Calculated properties

r²SCAN+U run on U3InRb4O12 [I4/mmm, No. 139] finished: electron effective mass for density of states calculations = 19 m₀, effective density of states in the conduction band at 300 K = 2e+21 cm^-3, separation between the lowest conduction band and the next one of the same spin = 0.00 eV, energy of the opposite-spin conduction band minimum above the CBM = 0.02 eV, hole DOS effective mass = 13 m₀, effective density of states in the valence band at 300 K = 1.2e+21 cm^-3
r²SCAN+U run on RhFe2Ba3O9 [P-3m1, No. 164] finished: electron effective mass for density of states calculations = 4.6 m₀, effective density of states in the conduction band at 300 K = 2.4e+20 cm^-3, separation between the lowest conduction band and the next one of the same spin = 0.29 eV, valence-band hole effective mass = 4.1 m₀, hole DOS effective mass = 6.9 m₀, effective density of states in the valence band at 300 K = 4.6e+20 cm^-3
r²SCAN+U run on BaAcCrO4 [I4mm] finished: electron effective mass for density of states calculations = 0.56 m₀, effective density of states in the conduction band at 300 K = 1.1e+19 cm^-3, separation between the lowest conduction band and the next one of the same spin = 0.19 eV, valence-band hole effective mass = 5.4 m₀, hole DOS effective mass = 9.7 m₀, effective density of states in the valence band at 300 K = 7.6e+20 cm^-3
r²SCAN run on BiSbO3 [C2/c, No. 15] finished: electron effective mass for density of states calculations = 1.1 m₀, effective density of states in the conduction band at 300 K = 3.1e+19 cm^-3, E_CB2 − E_CB1 = 0.33 eV, valence-band hole effective mass = 1.3 m₀, hole DOS effective mass = 1.5 m₀, effective density of states in the valence band at 300 K = 4.5e+19 cm^-3
r²SCAN run on Er2SiO4Se [Pbcm] finished: electron effective mass for density of states calculations = 3.5 m₀, effective density of states in the conduction band at 300 K = 1.6e+20 cm^-3, E_CB2 − E_CB1 = 0.00 eV, valence-band hole effective mass = 0.92 m₀, hole DOS effective mass = 3.9 m₀, effective density of states in the valence band at 300 K = 1.9e+20 cm^-3
r²SCAN+rVV10 run on CsTiS2 [Ama2] finished: electron effective mass for density of states calculations = 4.1 m₀, effective density of states in the conduction band at 300 K = 2.1e+20 cm^-3, separation between the lowest conduction band and the next one of the same spin = 0.11 eV, valence-band hole effective mass = 8.7 m₀, hole DOS effective mass = 13 m₀, effective density of states in the valence band at 300 K = 1.2e+21 cm^-3
r²SCAN+rVV10 run on Cs2LiNbS4 [P-1] finished: electron effective mass for density of states calculations = 2.4 m₀, effective density of states in the conduction band at 300 K = 9.2e+19 cm^-3, E_CB2 − E_CB1 = 0.04 eV, valence-band hole effective mass = 1.8 m₀, hole DOS effective mass = 4.2 m₀, effective density of states in the valence band at 300 K = 2.2e+20 cm^-3
r²SCAN+rVV10 run on C3H6ClNO [P21/c, No. 14] finished: electron effective mass for density of states calculations = 3.3 m₀, effective density of states in the conduction band at 300 K = 1.5e+20 cm^-3, E_CB2 − E_CB1 = 0.07 eV, valence-band hole effective mass = 8.6 m₀, hole DOS effective mass = 16 m₀, effective density of states in the valence band at 300 K = 1.6e+21 cm^-3
r²SCAN+U run on CrSO4F [C2/c, No. 15] finished: electron effective mass for density of states calculations = 2.7 m₀, effective density of states in the conduction band at 300 K = 1.1e+20 cm^-3, separation between the lowest conduction band and the next one of the same spin = 0.09 eV, valence-band hole effective mass = 5.4 m₀, hole DOS effective mass = 10 m₀, effective density of states in the valence band at 300 K = 8.1e+20 cm^-3
r²SCAN+U run on Mn4MgSi8O22 [P1, No. 1] finished: electron effective mass for density of states calculations = 8.0 m₀, effective density of states in the conduction band at 300 K = 5.7e+20 cm^-3, separation between the lowest conduction band and the next one of the same spin = 1.88 eV, energy of the opposite-spin conduction band minimum above the CBM = 0.02 eV, valence-band hole effective mass = 4.4 m₀, hole DOS effective mass = 4.9 m₀
r²SCAN run on TlCdO5P [C2/c, No. 15] finished: electron effective mass for density of states calculations = 0.35 m₀, effective density of states in the conduction band at 300 K = 5.2e+18 cm^-3, E_CB2 − E_CB1 = 3.35 eV, valence-band hole effective mass = 1.8 m₀, hole DOS effective mass = 1.9 m₀, effective density of states in the valence band at 300 K = 6.4e+19 cm^-3
r²SCAN run on RhNa3H4 [Cmcm, No. 63] finished: electron effective mass for density of states calculations = 0.82 m₀, effective density of states in the conduction band at 300 K = 1.9e+19 cm^-3, E_CB2 − E_CB1 = 0.17 eV, valence-band hole effective mass = 0.92 m₀, hole DOS effective mass = 8.2 m₀, effective density of states in the valence band at 300 K = 5.9e+20 cm^-3
r²SCAN+rVV10 run on PuCu2K2Se4 [C2/m, No. 12] finished: electron effective mass for density of states calculations = 8.9 m₀, effective density of states in the conduction band at 300 K = 6.7e+20 cm^-3, separation between the lowest conduction band and the next one of the same spin = 0.03 eV, valence-band hole effective mass = 1.4 m₀, hole DOS effective mass = 3.3 m₀, effective density of states in the valence band at 300 K = 1.5e+20 cm^-3
r²SCAN run on PtSrGeO6 [P-31c, No. 163] finished: electron effective mass for density of states calculations = 23 m₀, effective density of states in the conduction band at 300 K = 2.7e+21 cm^-3, separation between the lowest conduction band and the next one of the same spin = 0.00 eV, valence-band hole effective mass = 1.6 m₀, hole DOS effective mass = 3.7 m₀, effective density of states in the valence band at 300 K = 1.8e+20 cm^-3
r²SCAN+rVV10 run on AuAg2NaCl8 [P2/m, No. 10] finished: electron effective mass for density of states calculations = 11 m₀, effective density of states in the conduction band at 300 K = 9.2e+20 cm^-3, separation between the lowest conduction band and the next one of the same spin = 0.00 eV, valence-band hole effective mass = 7.5 m₀, hole DOS effective mass = 11 m₀, effective density of states in the valence band at 300 K = 9.4e+20 cm^-3
r²SCAN+rVV10 run on ordered LiMg0.5Hg0.5I3 [R3, No. 146] finished: electron effective mass for density of states calculations = 2.9 m₀, effective density of states in the conduction band at 300 K = 1.2e+20 cm^-3, E_CB2 − E_CB1 = 1.92 eV, valence-band hole effective mass = 1.2 m₀, hole DOS effective mass = 1.9 m₀, effective density of states in the valence band at 300 K = 6.3e+19 cm^-3